{"compound": "NiAl", "space_group": "Pm-3m", "system": "randomly placed Pt atoms on Ni sites, 6.1 per 100 lattice sites, or 12% of the Ni sites", "method": "DFT (PBEsol)", "density of states at the Fermi level [states/(eV atom)]": 0.38}
{"compound": "TiSi2", "space_group": "Fddd", "system": "randomly placed Rh atoms on Ti sites, 2.9 per 100 lattice sites, or 9% of the Ti sites", "method": "r2SCAN on PBEsol geometries", "density of states at the Fermi level [states/(eV atom)]": 0.32}
{"compound": "hexagonal Al3Ir", "space_group": "P63/mmc", "system": "freestanding 3.1 nm (0001) film, 24-layer slab, Al-terminated on both sides, surface layer 1.32 Å above the next Al/Ir layer before relaxation", "method": "DFT (r2SCAN)", "remark": "magnetic here, unlike the bulk, perhaps spuriously", "density of states at the Fermi level [states/(eV atom)]": 0.202}
{"compound": "hexagonal NbSi2", "space_group": "P6222", "system": "unsupported Ø 0.82 nm nanowire with [10-10] axial orientation, made, 30 atoms/cell, cell formula Nb10Si20", "method": "RPBE on rescaled r2SCAN geometries", "remark": "its moments gain little, and may vanish with more k-points", "density of states at the Fermi level [states/(eV atom)]": 0.824}
{"compound": "orthorhombic TiSi", "space_group": "Pnma", "system": "site-exchange disorder, LRO parameter η = 0.75 (η = 1 perfectly ordered, η = 0 random), spins initialized parallel", "method": "DFT (PBEsol)", "remark": "the lattice partly rebuilt itself on relaxing; a cell changed shape, which a film might not allow; relaxed without spin", "density of states at the Fermi level [states/(eV atom)]": 0.62, "energy above the perfect crystal [eV/atom]": 0.285}
{"compound": "CuAl2", "space_group": "I4/mcm", "system": "randomly placed Re atoms on Cu sites, 2.9 per 100 lattice sites, or 9% of the Cu sites", "method": "r2SCAN on PBEsol geometries", "density of states at the Fermi level [states/(eV atom)]": 0.33}
{"compound": "tetragonal NbP", "space_group": "I41md", "system": "freestanding 1.09 nm (112) film, asymmetric slab of 10 atomic layers, ordered Cl adlayer (3.4 atoms/nm²) on the Nb-terminated top surface", "method": "RPBE on rescaled r2SCAN geometries", "remark": "functionals differ widely on its moments", "density of states at the Fermi level (per atom of the conductor) [states/(eV atom)]": 0.537}